Li2TiMoO6 (R-3), on the lattice of Li2ZrMoO6 by DFT-LDA → average nearest-neighbour interatomic distance 1.958 Å, average distance from the Ti site to its 6 nearest neighbors 1.982 Å
Mn$_2$Fe$_3$Pd$_7$ (Fmmm), same cell size and shape as Mn$_2$Fe$_3$Ni$_7$ by GGA-PBEsol → average nearest-neighbour interatomic distance 2.461 Å, average distance from the Pd site to its 12 nearest neighbors 2.488 Å
MnCdZn$_2$O$_4$ (Pm), same cell size and shape as MgCdZn$_2$O$_4$ by GGA-PBE → average nearest-neighbour interatomic distance 2.021 Å, average distance from the Mn site to its 4 nearest neighbors 2.010 Å
InBP$_2$ (P-4m2), under biaxial strain of +4.5% in the (001) plane, other dimensions fixed by r2SCAN meta-GGA → average nearest-neighbour interatomic distance 2.292 Å, smallest first-neighbour distance of indium 2.511 Å, largest In–ligand distance in the first coordination shell 2.538 Å
LaHfNO$_2$ (Pmma), same cell size and shape as LaTiNO$_2$ by GGA-PBE → average nearest-neighbour interatomic distance 2.080 Å, average distance from the Hf site to its 6 nearest neighbors 1.997 Å
CaSi2 (I41/amd), on the lattice of EuSi2 by GGA-PBE → average nearest-neighbour interatomic distance 2.576 Å, average distance from the Ca site to its 12 nearest neighbors 3.179 Å
ZrVN$_2$ (Pmmm), +1.12% shear, axes [001] and [010] by GGA-PBE → average nearest-neighbour interatomic distance 2.205 Å, smallest first-neighbour distance of zirconium 2.205 Å, largest Zr–ligand distance in the first coordination shell 2.222 Å
WTi2CrN4 (P-3m1), on the lattice of WMo2CrN4 by GGA-PBE → average nearest-neighbour interatomic distance 2.135 Å, average distance from the Ti site to its 6 nearest neighbors 2.167 Å
ZrSi2N4 (Pm), +2% uniaxial strain along [100], other dimensions held by GGA-PBE → average nearest-neighbour interatomic distance 1.809 Å, smallest first-neighbour distance of silicon 1.710 Å, largest Si–ligand distance in the first coordination shell 1.861 Å
ScN (Fm-3m), same cell size and shape as TiN by GGA-PBEsol → average nearest-neighbour interatomic distance 2.103 Å, average distance from the Sc site to its 6 nearest neighbors 2.103 Å
MgCdZnTe3 (P3m1), +1% biaxial strain in the (0001) plane, other dimensions held by GGA-PBE → average nearest-neighbour interatomic distance 2.775 Å, smallest first-neighbour distance of magnesium 2.816 Å, largest Mg–ligand distance in the first coordination shell 2.827 Å
BaSe (Fm-3m), same cell size and shape as BaS by DFT-LDA → average nearest-neighbour interatomic distance 3.153 Å, average distance from the Se site to its 6 nearest neighbors 3.153 Å
V$_2$AlO$_4$ (I4$_1$/amd), under biaxial strain of -1.5% in the (001) plane, other dimensions fixed by GGA-PBE → average nearest-neighbour interatomic distance 1.848 Å, smallest first-neighbour distance of oxygen 1.770 Å, largest O–ligand distance in the first coordination shell 1.770 Å
SnGe3Se4 (C2/m), +1% biaxial strain in the (001) plane, other dimensions held by r2SCAN meta-GGA → average nearest-neighbour interatomic distance 2.749 Å, smallest first-neighbour distance of tin 2.961 Å, largest Sn–ligand distance in the first coordination shell 2.974 Å
MnFe2NiB2 (Fmm2), +5.4% shear strain between [100] and [010] by GGA-PBEsol → average nearest-neighbour interatomic distance 2.102 Å, smallest first-neighbour distance of nickel 2.090 Å, largest Ni–ligand distance in the first coordination shell 2.725 Å
ordered CaZr$_{0.5}$Ti$_{0.5}$O$_3$ (Fm-3m), same cell size and shape as Sr$_2$ZrTiO$_6$ by GGA-PBE → average nearest-neighbour interatomic distance 2.161 Å, average distance from the Ca site to its 12 nearest neighbors 2.868 Å
ordered CdSe$_{0.8}$Te$_{0.2}$ (I-4m2), same cell size and shape as Hg$_5$Se$_4$Te by GGA-PBEsol → average nearest-neighbour interatomic distance 2.681 Å, average distance from the Cd site to its 4 nearest neighbors 2.695 Å
Hg2CdTe3 (Imm2), on the lattice of Hg2ZnTe3 by GGA-PBE → average nearest-neighbour interatomic distance 2.809 Å, average distance from the Cd site to its 4 nearest neighbors 2.805 Å
B4N3As (P-6m2), on the lattice of B4N3P by PBE+D3(BJ) → average nearest-neighbour interatomic distance 1.571 Å, average distance from the As site to its 3 nearest neighbors 1.571 Å
KNaInHg (P4/nmm), on the lattice of SrNaInHg by GGA-PBE → average nearest-neighbour interatomic distance 3.372 Å, average distance from the K site to its 14 nearest neighbors 3.627 Å
SnWS4, sheet by GGA-PBEsol → average nearest-neighbour interatomic distance 2.427 Å, height difference Δz between the highest and lowest atoms 2.848 Å, cell length a 3.422 Å, lattice constant b 6.493 Å, average distance from the W site to its 6 nearest neighbors 2.409 Å
Sr$_2$CaZr$_2$O$_7$ (I4mm), same cell size and shape as Sr$_2$CaTi$_2$O$_7$ by GGA-PBE → average nearest-neighbour interatomic distance 2.090 Å, average distance from the Zr site to its 6 nearest neighbors 1.995 Å
ordered In$_{0.75}$Al$_{0.25}$P (Pm), same cell size and shape as In$_3$AlAs$_4$ by r2SCAN meta-GGA → average nearest-neighbour interatomic distance 2.544 Å, average distance from the P site to its 4 nearest neighbors 2.598 Å
FeZn$_{13}$ (C2/m), +3% shear, axes [100] and [010] by GGA-PBEsol → average nearest-neighbour interatomic distance 2.526 Å, smallest first-neighbour distance of iron 2.506 Å, largest Fe–ligand distance in the first coordination shell 2.576 Å
Cs$_6$OCl$_4$ (R-3c), +1.6% uniaxial deformation along [11-20], cell otherwise fixed by GGA-PBEsol → average nearest-neighbour interatomic distance 3.059 Å, smallest first-neighbour distance of oxygen 2.815 Å, largest O–ligand distance in the first coordination shell 2.825 Å
Cd2SnSiO6 (R3), -3.6% biaxial strain in the (10-10) plane, other dimensions held by GGA-PBEsol → average nearest-neighbour interatomic distance 1.882 Å, smallest first-neighbour distance of oxygen 1.760 Å, largest O–ligand distance in the first coordination shell 2.147 Å
TaNbO5 (P21/m), +0.75% shear strain between [001] and [010] by GGA-PBEsol → average nearest-neighbour interatomic distance 1.888 Å, smallest first-neighbour distance of oxygen 1.799 Å, largest O–ligand distance in the first coordination shell 2.194 Å
rutile GeO$_2$ (P4$_2$/mnm), under biaxial strain of +2.25% in the (001) plane, other dimensions fixed by GGA-PBE → average nearest-neighbour interatomic distance 1.908 Å, smallest first-neighbour distance of germanium 1.908 Å, largest Ge–ligand distance in the first coordination shell 2.008 Å
InGa3Te4 (P3m1), +1.5% uniaxial strain along [1-100], other dimensions held by rVV10 → average nearest-neighbour interatomic distance 2.679 Å, smallest first-neighbour distance of indium 2.664 Å, largest In–ligand distance in the first coordination shell 2.874 Å
MgSn$_3$Zn$_2$O$_6$ (P3m1), same cell size and shape as MgCd$_3$Zn$_2$O$_6$ by GGA-PBE → average nearest-neighbour interatomic distance 2.079 Å, average distance from the Sn site to its 4 nearest neighbors 2.298 Å
K2PtC2 (P-3m1), +4.5% biaxial strain in the (11-20) plane, other dimensions held by GGA-PBEsol → average nearest-neighbour interatomic distance 2.146 Å, smallest first-neighbour distance of platinum 2.061 Å, largest Pt–ligand distance in the first coordination shell 2.061 Å
ordered AlP$_{0.5}$As$_{0.5}$ (R3m), under biaxial strain of +2.4% in the (0001) plane, other dimensions fixed by GGA-PBEsol → average nearest-neighbour interatomic distance 2.425 Å, smallest first-neighbour distance of phosphorus 2.390 Å, largest P–ligand distance in the first coordination shell 2.443 Å